According to DFT (PBEsol), Y$_6$IrO$_{12}$ in #148 (+1.5% [0001] uniaxial strain) has a directionally averaged hole effective mass (harmonic mean) of 2.945 m_e, a maximum atom-resolved spin moment of 1.548 μB, a strain-induced change in total energy of 1.662 meV atom⁻¹ and a uniaxial normal stress (compression negative) of 2.810 GPa.
According to optPBE-vdW, ilmenite-type MgGeO3 in R-3 (-0.5% uniaxial strain along [1-100]) (remark: doubtful) has a directionally averaged hole effective mass (harmonic mean) of 1.944 m_e.
At the DFT (PBEsol) level, Al4As4GaInP2 in Cm shows a directionally averaged hole effective mass (harmonic mean) of 0.215 m_e, a Voigt–Reuss–Hill shear modulus of 39.45 GPa, a Young's modulus (Voigt–Reuss–Hill average) of 100.3 GPa, a median optical transition energy E$_{med}$ of 4.188 eV and an isotropic Poisson ratio (VRH) of 0.271.
At the r2SCAN meta-GGA level, Lu$_6$O$_6$SeS$_2$ in #162 shows a directionally averaged hole effective mass (harmonic mean) of 0.790 m_e, a Voigt–Reuss–Hill shear modulus of 74.32 GPa, a Young's modulus (Voigt–Reuss–Hill average) of 188.0 GPa, an elastic stiffness c11 of 224.1 GPa and an elastic stiffness c12 of 95.64 GPa.
According to DFT (PBEsol), PbMg$_2$Se$_2$Te in #71 (under uniaxial strain of +2.25% in the [001] direction, other dimensions fixed) has a directionally averaged hole effective mass (harmonic mean) of 0.133 m_e, a strain-induced change in total energy of 3.953 meV atom⁻¹ and a uniaxial normal stress (compression negative) of 2.200 GPa.
According to rVV10, C4H4S2 in P21 (remark: doubtful: two programs disagree under rVV10) has a directionally averaged hole effective mass (harmonic mean) of 3.269 m_e.
According to DFT (PBEsol), PdGeF$_6$ in #166 (remark: doubtful) has a directionally averaged hole effective mass (harmonic mean) of 2.885 m_e.
At the DFT-LDA level, InGaSe2 in P3m1 (remark: doubtful: the gap is so narrow that the bands may be inverted) shows a directionally averaged hole effective mass (harmonic mean) of 0.076 m_e.
At the r2SCAN+rVV10 level, Pb3CdSSe3 in Imm2 (-1% uniaxial strain along [100]) shows a directionally averaged hole effective mass (harmonic mean) of 0.230 m_e, a strain-induced change in total energy of 0.571 meV atom⁻¹ and a uniaxial normal stress (compression negative) of -0.675 GPa.
Experiment gives unstrained B (β-rhombohedral, R-3m) a hole mass of 1.8 m_e. At the LMBJ level, alpha-B in R-3m (+0.8% biaxial strain in the (11-20) plane) shows a directionally averaged hole effective mass (harmonic mean) of 0.303 m_e.
According to r2SCAN meta-GGA, 3R-AgInO$_2$ (-3% biaxial strain parallel to (11-20), zero out-of-plane strain) (remark: doubtful) has a directionally averaged hole effective mass (harmonic mean) of 0.749 m_e.
According to DFT (PBEsol), Cu$_2$HgAl$_2$S$_5$ in #9 (remark: doubtful: the gap is so narrow that the bands may be inverted) has a directionally averaged hole effective mass (harmonic mean) of 0.326 m_e.